| crystal | symmetry | system | theory | RMS displacement of H along one axis at 298 K (r2SCAN) [Å] |
|---|---|---|---|---|
| SrMgBiH | P4/nmm | element: H | r²SCAN, harmonic | 0.169 |